First-principles data

layered hexagonal polymorph of GaN (kept unbuckled) with scandium on 33.3% of all metal sites and every other basal plane left dopant-free, unstrained Ga32Sc16N48 supercell by DFT-r2SCAN (remark: not checked against measurements) => energy relative to the wurtzite phase 228.0 meV per formula unit
ZB Al0.83Sc0.17N containing 8.33% gadolinium (cation basis), cell and ions relaxed to zero stress, single Al36Sc8Gd4N48 SQS cell by r2SCAN+rVV10 (remark: not checked against measurements) => energy relative to the wurtzite phase 83.9 meV per formula unit
GaN:Sc (layered hexagonal, planarity enforced, 16.7% of cation sites, adjacent (0001) planes filled sequentially), unstrained Ga40Sc8N48 supercell by HSE06 on r2SCAN+rVV10 geometries (remark: not checked against measurements) => energy relative to the wurtzite phase 366.1 meV per formula unit
zinc blende AlN with Zn on 12.5% of the cation sites and Mo on 4.17% of the cation sites, stress-free, one quasi-random Al40Zn6Mo2N48 cell by r2SCAN+rVV10 (remark: not checked against measurements) => energy relative to the wurtzite phase 27.4 meV per formula unit
halite-type GaN with gadolinium replacing 4.17% of the host cations, cell and ions relaxed to zero stress, single Ga46Gd2N48 SQS cell by DFT-r2SCAN (remark: the same calculation in r2SCAN+rVV10 missed its lab check) => energy relative to the wurtzite phase 886.9 meV per formula unit
ZB ZnO containing 33.3% magnesium (cation basis), cell and ions relaxed to zero stress, single Zn32Mg16O48 SQS cell by DFT-PBEsol (remark: not checked against measurements) => energy relative to the wurtzite phase 24.6 meV per formula unit
ZB GaN containing 8.33% lithium and 8.33% niobium (cation basis), cell and ions relaxed to zero stress, single Ga40Li4Nb4N48 SQS cell by DFT (LDA) (remark: not checked against measurements) => energy relative to the wurtzite phase -21.5 meV per formula unit
rock salt AlN with Ca on 8.33% of the cation sites and Si on 8.33% of the cation sites, stress-free, one quasi-random Al40Ca4Si4N48 cell by DFT-PBEsol (remark: the same calculation in r2SCAN+rVV10 missed its lab check) => energy relative to the wurtzite phase 242.5 meV per formula unit
rs-AlN with 25 cation% Ca and 25 cation% Ti, cell and ions relaxed to zero stress, single Al24Ca12Ti12N48 SQS cell by DFT-PBEsol (remark: the same calculation in r2SCAN+rVV10 missed its lab check) => energy relative to the wurtzite phase 92.8 meV per formula unit
layered hexagonal phase of AlN with a boron cation fraction of 8.33%, constrained to stay flat, cell and ions relaxed to zero stress, single Al44B4N48 SQS cell by r2SCAN+rVV10 (remark: not checked against measurements) => energy relative to the wurtzite phase 271.3 meV per formula unit
ZB AlN containing 8.33% lanthanum (cation basis), cell and ions relaxed to zero stress, single Al44La4N48 SQS cell by DFT-PBEsol (remark: not checked against measurements) => energy relative to the wurtzite phase 14.9 meV per formula unit
halite-type AlN with indium replacing 8.33% of the host cations, cell and ions relaxed to zero stress, single Al44In4N48 SQS cell by r2SCAN+rVV10 (remark: this method missed its lab check) => energy relative to the wurtzite phase 396.5 meV per formula unit
AlN:B (layered hexagonal, planarity enforced, 25% of cation sites, adjacent (0001) planes filled sequentially), unstrained Al36B12N48 supercell by DFT (LDA) (remark: not checked against measurements) => energy relative to the wurtzite phase 509.1 meV per formula unit
zinc blende Al0.83Sc0.17N with Gd on 16.7% of the cation sites, stress-free, one quasi-random Al32Sc8Gd8N48 cell by HSE06 on r2SCAN+rVV10 geometries (remark: not checked against measurements) => energy relative to the wurtzite phase 102.8 meV per formula unit
ZB AlN containing 4.17% beryllium and 4.17% hafnium (cation basis), cell and ions relaxed to zero stress, single Al44Be2Hf2N48 SQS cell by DFT (LDA) (remark: not checked against measurements) => energy relative to the wurtzite phase 58.6 meV per formula unit
halite-type Al0.67Sc0.33N with boron replacing 4.17% of the host cations, cell and ions relaxed to zero stress, single Al30Sc16B2N48 SQS cell by HSE06 on r2SCAN+rVV10 geometries (remark: the same calculation in r2SCAN+rVV10 missed its lab check) => energy relative to the wurtzite phase 119.6 meV per formula unit